tetragonal Ba3Hf2O7 [No. 139]
functional: DFT (r2SCAN)
electronic permittivity by r2SCAN: 4.16

monoclinic Hf3N2Zr [No. 12], Ru at infinite dilution
functional: DFT (r2SCAN)
heat of solution of Ru: 1.32 eV
heat of solution of Ru at saturation: 2.92 eV
change of volume by one atom of Ru: 16.4 Å³

orthorhombic AlCdSbTe [No. 31]
functional: G0W0 with spin-orbit coupling
computed band gap: 1.83 eV

tetragonal BrGaO3Sr2 [No. 129]
functional: DFT (r2SCAN)
density: 5.19 g/cm³
energy above competing phases: 3 meV/atom
cohesive energy: 4.96 eV/atom

InO(OH) [Pmn21], (010) surface
functional: HSE06, as a correction to r2SCAN+rVV10
remark: about 1.2 eV more on a face of like energy
ionisation energy by HSE06: 6.25 eV
electron affinity by HSE06 at the most stable face: 2.53 eV

high-pressure clinoenstatite (magnesium metasilicate) [No. 15]
functional: r2SCAN+U
bulk modulus: 121 GPa
experiment: bulk modulus 104 GPa (clinoenstatite HP-C2/c, high-pressure phase)

rhombohedral lithium metaantimonate (LiSbO3) [No. 148]
functional: DFT (r2SCAN)
density: 5.18 g/cm³
energy above competing phases: 30 meV/atom
cohesive energy: 4.35 eV/atom

pyrochlore Hg2Nb2O7
functional: G₀W₀@r2SCAN
computed band gap by G0W0: 1.90 eV
experiment: band gap 1.8 eV (n-type electrode)

triclinic AgHf7O16 [No. 1]
functional: DFT (r2SCAN)
remark: the magnetic order is undecided
largest atomic moment: 0.41 μB
magnetisation: 0.04 T
lead of parallel spins over the best other order: -1 meV per magnetic atom

monoclinic Ca4F5N [No. 10]
functional: r2SCAN+rVV10
formation energy: -3.45 eV/atom

scheelite samarium orthovanadate, (123) face
functional: DFT (r2SCAN)
surface energy: 1.08 J/m2

rhombohedral manganese fluosilicate (MnSiF6) [No. 148]
functional: hybrid DFT (HSE06)
remark: the magnetic order is undecided
largest atomic moment: 4.32 μB
magnetisation: 0.00 T
lead of parallel spins over the best other order: -1 meV per magnetic atom